Calculated properties

crystal; symmetry; system; lab value; functional; remark; result
Nb2Cr2CN; P4mm; (110) surface, 8.6 Å film; -; PBE; doubtful; electronic DOS in a window of about ±0.2 eV centered on the Fermi energy 0.604 states/eV per atom
ordered Cd0.25Mg0.25Zn0.5Se; P-42m; -; -; PBE; -; "longitudinal sound velocity vl (polycrystalline) 4.072 km/s; transverse wave speed cT in a polycrystalline solid 2.072 km/s; elastic Debye temperature θD 233.7 K"
Ga2AlPAs2; P3m1; -; -; PBEsol; doubtful; average high-frequency dielectric constant 11.49
ordered SrHf0.5Ti0.5O3; I4/m; -; -; PBEsol; without LO-TO splitting; highest phonon wavenumber at q = 0 (without LO–TO splitting) 822 cm^-1
ordered W0.5Mo0.5S1.25Se0.75; Cm; indium at the molybdenum position (In_Mo) (next to 5 S and 1 Se), 1 in 4; -; revTPSS; doubtful; "net spin magnetic moment per cell 0.004 Bohr magnetons; largest local spin magnetic moment μ_spin 0.002 Bohr magnetons"
RbYOS; Pmm2; -; -; HSE06@PBE; -; "theoretical largest gap near EF 2.436 eV; theoretical highest occupied to lowest unoccupied eigenvalue gap 2.436 eV"
dicopper antimonide (Cu2Sb); -; slab model of the (001) surface, about 12 Å thick; -; PBE; -; "a-axis lattice constant 4.033 Å; average nearest-neighbor distance 2.615 Å; vertical distance between the top and bottom atoms 10.08 Å"
ordered MgI1.25Br0.75; Cm; two-dimensional crystal, 2 layers; -; MACE-MPA-0+D3(BJ) (machine-learned potential); -; cleaving energy 0.20 J/m^2
naquite (iron monosilicide); -; (001) surface, 4.4 Å film; -; PBEsol; -; surface energy per unit area 2.50 J/m^2
ordered Ge2.5Si0.5N4; R-3m; boron at the germanium position (B_Ge) (4-fold site), 1 in 10; -; PET-OMat-S (machine-learned potential); -; substitution energy 1.69 eV
PtSeTe; P3m1; phosphorus at the selenium position (P_Se), 25% P; -; PBE+D3(BJ); -; electronic DOS in a window of about ±0.4 eV centered on the Fermi energy 0.293 states/eV per atom
2H-WSSe; P63mc; sheet, 2 layers; -; PBE+D3(BJ); -; cleaving energy 0.64 J/m^2
PdNi3; -; (110) film, about 8 Å thick ({111} on the underlying cubic axes), with Au for the outermost Pd; -; PBE; -; magnetic moment 0.53 μ_B/atom
TiNiSi4; P4/mmm; -; -; PBEsol; -; formation energy per atom -0.45 eV/atom
ordered Mg0.5Cd0.5SnO3; R3; vanadium at the tin position (site 1 of 2), 1 in 8; -; r2SCAN; -; "a-axis lattice constant 5.353 Å; cell parameter along the c axis 14.39 Å; ⟨d⟩ from the doped site to its 6 NNs 1.973 Å; change in average atomic volume -1.454 %"
ordered AlAs0.75P0.25; P-43m; lead at the aluminum position (Pb_Al), 1 in 16; -; LDA; doubtful: it includes the strain energy of another functional's geometry; substitution energy 2.24 eV
PtNiGeSi; P2_1/m; -; -; MACE-MPA-0 (machine-learned potential); without LO-TO splitting; highest phonon wavenumber at q = 0 (without LO–TO splitting) 327 cm^-1
Pb3Cd2SeTe4; R-3m; -; -; PBEsol; -; formation energy per atom -0.36 eV/atom
ordered H2Cd0.5Zn0.5O2; P2/m; -; -; LDA; doubtful: it includes the strain energy of another functional's geometry; formation energy per atom -1.38 eV/atom
RuNiGeSi(001) surface; P2_1; 13.9 Å film; -; PBEsol; -; electronic DOS in a window of about ±0.2 eV centered on the Fermi energy 0.456 states/eV per atom
ordered Sn0.25Si0.25Ge0.5; P-4m2; -; -; LDA; -; mixing energy relative to SiGe and SnGe in the F-43m structure 38.88 meV atom⁻¹
zinc telluride (ZnTe); -; (110) surface, 12.9 Å film; ZnTe (zincblende, F-43m): electron affinity = 3.53 eV; HSE06; -; CBM depth below vacuum 3.02 eV
W3MoSeS5Te2; Pm; -; -; PET-OMat-S+D3(BJ) (machine-learned potential); -; formation energy per atom -0.69 eV/atom
CoIr3; Pm-3m; -; -; PBE; -; atomic volume 13.6 Å^3/atom